| Formula | Theory | Nearest Ru neighbor distance at the minimum-energy binding site [angstrom] | Adatom height at the lowest-energy site, relative to the outermost atom of the clean surface [angstrom] | QTAIM (Bader) charge at the minimum-energy site [e] | abs(μ_spin) on the adatom (Hirshfeld, lowest site) [μB] |
|---|---|---|---|---|---|
| one adsorbed N atom on the bare (110) surface of RuAl | rev-vdW-DF2 | 1.86 | 1.08 | -1.11 | 0.00 |